DFT results

PBEsol gives S diffusion along the Σ5 (210)[001] symmetric tilt grain boundary in fcc Ag (remark: the same calculation in r2SCAN missed its lab check; may depend on the cell's width) a migration barrier of the S_Ag–V_Ag complex in the [001] direction of 0.62 eV, a migration barrier of the S_Ag–V_Ag complex in the [1-20] direction of 0.77 eV and an E_m of the S interstitial/interstitialcy along [001] of 0.61 eV.